First-principles data

DD-PBE0 on HSE06 geometries run on diamond cubic Si in Fd-3m, B on Si's site next to Se on Si's site, charge 0, spin 1/2, about Cs symmetry, nucleus: Si with 4 Si at 2.36 Å, 5.85 Å from the atom with the most spin, mean of 4 alike (remark: probably depends on the cell's size; the isotropic part lacks core polarization) finished: isotropic ²⁹Si hyperfine coupling a = -14.6 MHz, axial ²⁹Si hyperfine coupling b (A∥ = a + 2b) = -0.39 MHz
DD-PBE0 on HSE06 geometries run on 4H-SiC in P63mc, interstitial Ta, 4H polytype, charge +2, spin 1/2, about Cs symmetry, nucleus: Si with 4 C at 1.84 to 2.01 Å and 1 Ta at 2.51 Å, 2.51 Å from the atom with the most spin, mean of 2 alike (remark: the isotropic part lacks core polarization) finished: isotropic ²⁹Si hyperfine coupling a = 13.3 MHz, axial ²⁹Si hyperfine coupling b (A∥ = a + 2b) = -1.41 MHz